{"formula": "half-Heusler IrTiAs", "case": "(001) in-plane biaxial strain of -0.5%", "xc": "PBEsol+DMFT", "maximum PM-phase persistent d-shell moment [μ_B]": 0.000, "largest instantaneous d-electron local moment [μ_B]": 1.540}
{"formula": "CrMn2Ni", "sg": "Fm-3m", "case": "+1.2% biaxial strain in the (001) plane", "xc": "PBEsol+DMFT", "maximum PM-phase persistent d-shell moment [μ_B]": 1.846, "largest instantaneous d-electron local moment [μ_B]": 2.659, "quasiparticle mass enhancement": 3.235}
{"formula": "HfTi2C", "sg": "Cmmm", "xc": "PBEsol+DMFT", "maximum PM-phase persistent d-shell moment [μ_B]": 0.105, "largest instantaneous d-electron local moment [μ_B]": 1.589, "quasiparticle mass enhancement": 1.119}
{"formula": "Rb2PdF5 (rubidium palladium fluoride)", "sg": "P4/mmm", "case": "(100) in-plane biaxial strain of -2.4%", "xc": "PBEsol+DMFT", "maximum PM-phase persistent d-shell moment [μ_B]": 0.670, "largest instantaneous d-electron local moment [μ_B]": 1.177, "quasiparticle mass enhancement": 3.930}
{"formula": "RuGeSi", "sg": "P-62m", "xc": "PBEsol+DMFT", "maximum PM-phase persistent d-shell moment [μ_B]": 0.079, "largest instantaneous d-electron local moment [μ_B]": 1.457, "quasiparticle mass enhancement": 1.108}
{"formula": "CrGaV2O8 (chromium gallium vanadium oxide)", "sg": "C2/m", "xc": "PBEsol+DMFT", "maximum PM-phase persistent d-shell moment [μ_B]": 2.904, "largest instantaneous d-electron local moment [μ_B]": 3.058}
{"formula": "Co-Sn compound Co8Sn", "sg": "I4/mmm", "xc": "PBEsol+DMFT", "maximum PM-phase persistent d-shell moment [μ_B]": 0.833, "largest instantaneous d-electron local moment [μ_B]": 1.608, "quasiparticle mass enhancement": 2.385}
{"formula": "Co-Ni-Zn compound CoNiZn2", "sg": "P4/mmm", "xc": "PBEsol+DMFT", "maximum PM-phase persistent d-shell moment [μ_B]": 0.272, "largest instantaneous d-electron local moment [μ_B]": 1.355, "quasiparticle mass enhancement": 1.599}
{"formula": "Ti-Ir-Pt compound Ti3Ir2Pt", "sg": "P4/mmm", "xc": "PBEsol+DMFT", "maximum PM-phase persistent d-shell moment [μ_B]": 0.216, "largest instantaneous d-electron local moment [μ_B]": 1.599, "quasiparticle mass enhancement": 1.180}
{"formula": "Fe-Pt-Rh compound FePt2Rh", "sg": "I-4m2", "case": "at 4 gigapascals", "xc": "PBEsol+DMFT", "maximum PM-phase persistent d-shell moment [μ_B]": 2.687, "largest instantaneous d-electron local moment [μ_B]": 2.893}
{"formula": "VH4O2Br2", "sg": "C2/m", "xc": "PBEsol+DMFT", "remark": "not the ground state", "maximum PM-phase persistent d-shell moment [μ_B]": 2.971, "largest instantaneous d-electron local moment [μ_B]": 3.048}
{"formula": "Ta-Pd compound TaPd5", "sg": "Cmmm", "xc": "PBEsol+DMFT", "maximum PM-phase persistent d-shell moment [μ_B]": 0.011, "largest instantaneous d-electron local moment [μ_B]": 0.748, "quasiparticle mass enhancement": 1.024}
{"formula": "YCo2Si2 (yttrium cobalt silicide)", "sg": "I4/mmm", "xc": "PBEsol+DMFT", "maximum PM-phase persistent d-shell moment [μ_B]": 0.144, "largest instantaneous d-electron local moment [μ_B]": 1.374, "quasiparticle mass enhancement": 1.250}
{"formula": "BaTi2P2 (barium titanium phosphide)", "sg": "I4/mmm", "xc": "PBEsol+DMFT", "maximum PM-phase persistent d-shell moment [μ_B]": 0.297, "largest instantaneous d-electron local moment [μ_B]": 1.639, "quasiparticle mass enhancement": 1.254}
{"formula": "eta-Mn3N2", "sg": "I4/mmm", "case": "+1.5% biaxial strain in the (001) plane", "xc": "PBEsol+DMFT", "maximum PM-phase persistent d-shell moment [μ_B]": 4.299, "largest instantaneous d-electron local moment [μ_B]": 4.388}
{"formula": "Nb2WCN2", "sg": "Amm2", "xc": "PBEsol+DMFT", "maximum PM-phase persistent d-shell moment [μ_B]": 0.090, "largest instantaneous d-electron local moment [μ_B]": 1.631, "quasiparticle mass enhancement": 1.054}